{"compound": "Hf₂Ge", "space_group": "P6̄2m, hexagonal", "system": "Ti on the Hf site (11-fold site), sublattice concentration 1/18", "method": "r²SCAN", "length of lattice vector a [Å]": 7.329, "unit-cell parameter c [Å]": 3.730, "average nearest-neighbor distance at the 11-coordinate dopant site [Å]": 3.034, "change in average atomic volume [%]": -0.663}
{"compound": "Na2MnGeO4", "space_group": "Pc", "system": "Fe substituting for Mn, 1 in 4", "method": "r²SCAN", "length of lattice vector a [Å]": 5.398, "b-axis length [Å]": 5.763, "unit-cell parameter c [Å]": 8.870, "average nearest-neighbor distance at the 4-coordinate dopant site [Å]": 1.993, "change in average atomic volume [%]": -0.450}
{"compound": "Cs₂TiP₂", "space_group": "Ibam, orthorhombic", "system": "vanadium on the Ti site, sublattice concentration 1/6", "method": "HSE", "length of lattice vector a [Å]": 7.752, "b-axis length [Å]": 14.17, "unit-cell parameter c [Å]": 6.423, "average nearest-neighbor distance at the 4-coordinate dopant site [Å]": 2.325, "change in average atomic volume [%]": -0.519}
{"compound": "LaPd", "space_group": "P2₁/m, monoclinic", "method": "r²SCAN", "length of lattice vector a [Å]": 3.978, "b-axis length [Å]": 4.643, "unit-cell parameter c [Å]": 5.897, "volumetric mass density [g/cc]": 7.948, "mean NN distance [Å]": 3.058, "mean Pd–neighbor distance (9 nearest neighbors) [Å]": 3.099}